Simulation summary

Crystal  Space group  Theory  Result
Si: silicon with 1 C, 2 N and 1 H added, and 1 Si removed, in charge state +1, structure 4f4a09  -  Ours   (PBEsol)  relative energy (starting structure = 0) 0.58 eV
La2Ni3  P-3m1  PBE  formation enthalpy -0.24 eV atom⁻¹